First-principles data

We ran GGA-PBEsol on Mg6S4SeTe (P3m1) and found that its volumetric mass density is 2.692 g cm⁻³, its average nearest-neighbor distance ⟨d_NN⟩ is 2.481 Å, its unit cell dimension a is 4.116 Å, its lattice parameter c is 20.20 Å and its average of the 4 shortest interatomic distances from the Mg site is 2.527 Å.